| Formula | System | Theory | Remark | Result |
|---|---|---|---|---|
| beta-trisilicon tetranitride | titanium substitutional on silicon, N$_{defect}$ = 1E+20 cm-3, zero defect charge | r²SCAN + T-matrix and Boltzmann transport | this method missed its lab check; this method makes the pure crystal's conductivity far too high | mean phonon-defect scattering rate τ⁻¹ at 2 THz from the force-constant perturbation V$_{K}$ alone 0.49 ns⁻¹; mean phonon-defect scattering rate τ⁻¹ at 3 THz from the force-constant perturbation V$_{K}$ alone 5.8 ns⁻¹; mean phonon-defect scattering rate τ⁻¹ at 4 THz from the force-constant perturbation V$_{K}$ alone 9.3 ns⁻¹; mean phonon-defect scattering rate τ⁻¹ at 6 THz from the force-constant perturbation V$_{K}$ alone 67 ns⁻¹; mean phonon-defect scattering rate τ⁻¹ at 8 THz from the force-constant perturbation V$_{K}$ alone 97 ns⁻¹; mean phonon-defect scattering rate τ⁻¹ at 12 THz from the force-constant perturbation V$_{K}$ alone 76 ns⁻¹ |
| WCl$_{5}$ on mono-Cl-terminated Si(100)-(2×1), both dimer atoms carrying one Cl each | not dissociated, surface concentration 0.85E14 cm-2 | ωB97M-V//r²SCAN+rVV10 | not checked against measurements | adsorption energy, defined as E(adsorbate/surface) − E(surface) − E(free adsorbate) -0.46 eV |
| the gas-phase ion-pair formation e⁻ + Ir(acac)(cod) → Ir(acac)⁻ + cod⁺ + e⁻ | acac: acetylacetonato, cod: 1,5-cyclooctadiene | ωB97M-V//ωB97X-D3(BJ) | not checked against measurements; a ground state's spin is unsure | minimum energy thermochemically required for the reaction at 0 K 12.85 eV |
| GaN(0001), with OH on three in four of the top Ga atoms and H2O on the rest | reaction OH* + BuSH → SBu* + H2O (BuSH = butanethiol), 1.05 nm² cell, gas at 10 Pa | transition-state theory on ωB97M-V//r²SCAN+rVV10 | r2SCAN+rVV10 missed its lab check on sticking probabilities; a lower path may exist; other bonds change too; the polar slab has an unscreened field; the slab has a lower form | k$_{B}$ T² d ln k/dT for the reaction from the adsorbed state at 250 °C 1.28 eV; log10 of the forward rate constant from the adsorbed state (s⁻¹) at 250 °C -1.8; log10 k$_{r}$ (reverse reaction, k$_{r}$ in s⁻¹) at 250 °C 0.8; base-10 logarithm of the reactive sticking coefficient, 250 °C -14.3 |